Calculated properties

A surface Si atom (bonded to 3 Ge, and to O of the adsorbate; 1.6 Å below the adsorbate-free surface's top heavy atom) beside reacted N2O (split into N2 (with no bond to the surface) and O (on Si)) on bare Si0.5Ge0.5(100), with buckled dimers (p(2×2)) (coverage 0.82 per nm²) was studied in r²SCAN+rVV10 (remark: one random arrangement of the alloy; other products may be lower), where its shortest bond length Si-Ge equals 2.40 Å, its longest bond length Si-Ge equals 2.42 Å and its bond length Si-O (to the adsorbate) equals 1.68 Å.